When F₅RuSr (C2/c, no. 15) is calculated with a learned potential, which relaxed it where DFT didn't, the MLIP-optimized volume is 16.32 A^3/atom, the ML-potential formation energy at its own relaxed geometry is -2.767 eV atom⁻¹ and the MLIP hull distance at the MLIP-optimized geometry is 15 meV per atom. When NaHP2O6 (C2/c) is calculated with the learned potential PET-MAD, at its own relaxed structure and not DFT's, the MLIP-optimized volume is 13.09 A^3/atom, the ML-potential formation energy at its own relaxed geometry is -2.115 eV atom⁻¹ and the MLIP hull distance at the MLIP-optimized geometry is 30 meV per atom. We ran the learned potential PET-OMATPES, at its own relaxed structure and not DFT's on K2CrF5 (Pnma) and found that its MLIP-optimized volume is 14.60 A^3/atom, its ML-potential formation energy at its own relaxed geometry is -3.201 eV atom⁻¹ and its MLIP hull distance at the MLIP-optimized geometry is -17 meV per atom. We ran a learned potential, which relaxed it where DFT didn't on Ba2CaMg3As4 (P-4m2) and found that its MLIP-optimized volume is 26.67 A^3/atom, its ML-potential formation energy at its own relaxed geometry is -1.100 eV atom⁻¹ and its MLIP hull distance at the MLIP-optimized geometry is 106 meV per atom.